Computed values

According to PBE, orthorhombic MnAu3 intermetallic (space group Cmmm, no. 65) (remark: not the ground state; doubtful: it includes the strain energy of another functional's geometry) has an energy of formation of 0.06 eV/atom.